Formula & Space group & Case & Theory & Remark & Result \\
\hline
α-quartz SiO2 & P3221 & Al on Si's site next to As on Si's site, charge +1, spin 1/2, about C1 symmetry & r2SCAN on HSE06 geometries & HSE06, which gave the structure, may spread the hole too far & total aluminum spin population -0.01 electrons; total arsenic spin population 0.00 electrons; total oxygen spin population 1.03 electrons; total silicon spin population -0.02 electrons \\
Si2N2O & Cmc21 & Al on Si's site, charge 0, spin 1/2, about C1 symmetry & HSE06 & - & total aluminum spin population -0.01 electrons; total nitrogen spin population 0.94 electrons; total oxygen spin population 0.07 electrons; total silicon spin population 0.00 electrons \\
alpha-aluminum oxide & - & C-vacancy pair (C_Al–v_Al), 0 charge state, S = 1, near-C1 symmetry & HSE06 & the ground state is unsure & total aluminum spin population -0.03 electrons; total carbon spin population 0.00 electrons; total oxygen spin population 2.03 electrons \\
aluminum nitride & - & C-vacancy pair (C_N–v_N), net charge -1, electron spin 1/2, roughly Cs local symmetry & DD-PBE0 on HSE06 geometries & - & total aluminum spin population 0.72 electrons; total carbon spin population 0.00 electrons; total nitrogen spin population 0.28 electrons \\
4H-SiC & P63mc & Al on Si's site, 4H polytype, charge 0, spin 1/2, on the hexagonal site of Si, about C1 symmetry & r2SCAN on HSE06 geometries & the cell is far too small for this state; sensitive to the k-mesh & total aluminum spin population 0.01 electrons; total carbon spin population 0.96 electrons; total silicon spin population 0.02 electrons \\
IGZO & P2/m, No. 10 & Al-Zn pair (Al_Ga–Zn_Ga), Ga and Zn arranged in rows, 0 charge state, total spin 1/2, symmetry close to Cs & DD-PBE0 on HSE06 geometries & - & total aluminum spin population -0.01 electrons; total gallium spin population 0.00 electrons; total indium spin population 0.00 electrons; total oxygen spin population 1.01 electrons; total zinc spin population 0.01 electrons \\
β-gallium(III) oxide & - & Al-vacancy pair (Al_Ga–v_Ga), charge -1, spin 1, on the Ga site with 4 O at a mean 1.84 Å and the Ga site with 4 O at a mean 1.84 Å, about C2h symmetry & DD-PBE0 on HSE06 geometries & - & total aluminum spin population 0.00 electrons; total gallium spin population -0.03 electrons; total oxygen spin population 2.03 electrons \\
rutile titanium dioxide & P42/mnm, No. 136 & Al-vacancy pair (Al_Ti–v_O), charge state +2, total spin 1/2, approximate point group C1 & PBEsol on HSE06 geometries & - & total aluminum spin population -0.01 electrons; total oxygen spin population 1.07 electrons; total titanium spin population -0.07 electrons \\
beta-silicon nitride & - & Al-vacancy pair (Al_Si–v_N), defect charge -1, S = 1/2, N position (3 × Si, d_avg = 1.73 Å), ~Cs point symmetry & DD-PBE0 on HSE06 geometries & - & total aluminum spin population 0.09 electrons; total nitrogen spin population 0.29 electrons; total silicon spin population 0.62 electrons \\
silicon & - & Al-B pair (Al_Si–B_Si), q = -1, S = 1/2, approximately C_3v symmetry & HSE06 & probably depends on the cell's size & total aluminum spin population 0.10 electrons; total boron spin population 0.25 electrons; total silicon spin population 0.64 electrons \\
tetragonal STO & I4/mcm, No. 140 & Al on the Ti site (Al_Ti), +1 charge state, S = 1, near-C1 symmetry & HSE06 & some of the distortion may be the host's own & total aluminum spin population -0.02 electrons; total oxygen spin population 2.12 electrons; total strontium spin population -0.02 electrons; total titanium spin population -0.08 electrons \\
ordered Hf0.5Zr0.5O2 & Pc, No. 7 & Al-vacancy pair (Al_Hf–v_O), polar orthorhombic phase, alternating Hf/Zr (001) layers, charge state +2, S = 1/2, O site coordinated by 2 Hf and 2 Zr (average distance 2.19 Å), approximately C1 symmetry & HSE06 & - & total aluminum spin population -0.01 electrons; total hafnium spin population -0.01 electrons; total oxygen spin population 1.03 electrons; total zirconium spin population -0.01 electrons \\
c-indium(III) oxide & - & Al on the In site (Al_In), S = 1/2 center of charge +1 and roughly C2 symmetry, on the In site coordinated by 6 O at 2.19 Å on average & r2SCAN on HSE06 geometries & - & total aluminum spin population -0.01 electrons; total indium spin population -0.01 electrons; total oxygen spin population 1.03 electrons \\